Calculated properties

compound, symmetry, case, theory, remark, result, experimental value
FePtNi2, R-3m, -, PBEsol, -, "near-Fermi-level density of states (DOS, window half-width ≈ 0.2 eV) 1.059 states/eV per atom; average band velocity magnitude at E_F 3.275 10⁵ m/s; near-E_F spin polarization -65.91 %; largest on-site spin moment 2.787 μB", -
Sc4Te2Se, R-3m, -3% biaxial strain parallel to (0001), LDA, -, "near-Fermi-level density of states (DOS, window half-width ≈ 0.2 eV) 0.940 states/eV per atom", -
Sc3CoC4, Immm, +2% biaxial strain in the (001) plane, LDA, "doubtful: the k-mesh, or the interpolation on it, may be too coarse", "near-Fermi-level density of states (DOS, window half-width ≈ 0.2 eV) 0.426 states/eV per atom", -
ZrTiV2Si4, Pmm2, -, r²SCAN, -, "near-Fermi-level density of states (DOS, window half-width ≈ 0.2 eV) 0.513 states/eV per atom", -
TaGeSi, I4mm, +1.5% biaxial (001) strain at constant perpendicular cell length, r²SCAN, -, "near-Fermi-level density of states (DOS, window half-width ≈ 0.2 eV) 0.275 states/eV per atom; average band velocity magnitude at E_F 8.100 10⁵ m/s", -
Fe2P-type Pt2Ge, P-62m, uniaxial strain ∥ [1-100]: +2.25%, PBEsol, -, "near-Fermi-level density of states (DOS, window half-width ≈ 0.2 eV) 0.217 states/eV per atom", -
CrRuPt2Cd2, R3m, -, r²SCAN, doubtful, "near-Fermi-level density of states (DOS, window half-width ≈ 0.2 eV) 0.739 states/eV per atom; near-E_F spin polarization 1.83 %", -
ZrTiSi2, Pmn21, -0.8% biaxial strain parallel to (001), PBEsol, -, "near-Fermi-level density of states (DOS, window half-width ≈ 0.2 eV) 0.304 states/eV per atom", -
Sn2GeSi, Pmm2, +1.5% biaxial (100) strain at constant perpendicular cell length, PBEsol, -, "near-Fermi-level density of states (DOS, window half-width ≈ 0.2 eV) 0.083 states/eV per atom; total energy per atom referenced to zero strain 4.903 meV per atom; average in-plane stress (σ_xx + σ_yy)/2 (tensile > 0) 1.893 GPa", -
Fe2OS, P-6m2, 10 GPa, optB88-vdW, -, "near-Fermi-level density of states (DOS, window half-width ≈ 0.2 eV) 1.065 states/eV per atom; average band velocity magnitude at E_F 2.046 10⁵ m/s; near-E_F spin polarization -65.42 %; largest on-site spin moment 1.306 μB", -
PtNi3Ge2Si2, Pm, uniaxial strain ∥ [001]: +3%, r²SCAN, -, "near-Fermi-level density of states (DOS, window half-width ≈ 0.2 eV) 0.314 states/eV per atom", -
MnCoTe2S2, Pm, +3.6% biaxial strain parallel to (001), PBEsol, doubtful, "near-Fermi-level density of states (DOS, window half-width ≈ 0.2 eV) 0.674 states/eV per atom; near-E_F spin polarization 13.90 %; largest on-site spin moment 2.900 μB", -
Mn3Fe4Co, C2/m, uniaxial strain ∥ [100]: +2%, PBEsol, doubtful, "near-Fermi-level density of states (DOS, window half-width ≈ 0.2 eV) 0.986 states/eV per atom; near-E_F spin polarization 44.50 %; largest on-site spin moment 2.382 μB; total energy per atom referenced to zero strain 4.158 meV per atom; longitudinal stress in uniaxial tension (+) or compression (−) 6.153 GPa", -
Mn3Ir2Al3, P-6m2, -, PBE, -, "near-Fermi-level density of states (DOS, window half-width ≈ 0.2 eV) 0.599 states/eV per atom; near-E_F spin polarization -30.27 %; largest on-site spin moment 3.306 μB", -
IrNi, Cmmm, -, r2SCAN+rVV10, -, "near-Fermi-level density of states (DOS, window half-width ≈ 0.2 eV) 1.599 states/eV per atom; average band velocity magnitude at E_F 3.231 10⁵ m/s", -
PbHgSe2, P4/mmm, at 1.5 GPa, r²SCAN, -, "near-Fermi-level density of states (DOS, window half-width ≈ 0.2 eV) 0.229 states/eV per atom; average band velocity magnitude at E_F 6.998 10⁵ m/s", -
AuSn, Pnma, -, WC, -, "near-Fermi-level density of states (DOS, window half-width ≈ 0.2 eV) 0.420 states/eV per atom", -
TiSTe, P-6m2, -, PBEsol, -, "near-Fermi-level density of states (DOS, window half-width ≈ 0.2 eV) 0.813 states/eV per atom; largest on-site spin moment 0.000 μB", -
beta-CoAl, -, -, r²SCAN, -, "near-Fermi-level density of states (DOS, window half-width ≈ 0.2 eV) 0.389 states/eV per atom; average band velocity magnitude at E_F 3.104 10⁵ m/s", -
beta-NbRu, -, -, TPSS, -, "near-Fermi-level density of states (DOS, window half-width ≈ 0.2 eV) 1.600 states/eV per atom; average band velocity magnitude at E_F 3.326 10⁵ m/s", -
MnFePt6, P4/mmm, -1.6% biaxial strain parallel to (100), SCAN, -, "near-Fermi-level density of states (DOS, window half-width ≈ 0.2 eV) 0.589 states/eV per atom; near-E_F spin polarization 9.18 %; largest on-site spin moment 4.040 μB", -
HfSi, Cmmm, at the lattice parameters of TiSi, PBEsol, doubtful, "near-Fermi-level density of states (DOS, window half-width ≈ 0.2 eV) 0.318 states/eV per atom", -
Pt, Fm-3m, 5 GPa, r²SCAN, -, "near-Fermi-level density of states (DOS, window half-width ≈ 0.2 eV) 1.712 states/eV per atom; average band velocity magnitude at E_F 4.377 10⁵ m/s; T_m 1906 K", Pt (Fm-3m) at ambient pressure: melting point = 1775 °C
Fe5Co3, Cmmm, -, PBE, -, "near-Fermi-level density of states (DOS, window half-width ≈ 0.2 eV) 0.723 states/eV per atom; near-E_F spin polarization -48.94 %; largest on-site spin moment 2.621 μB", -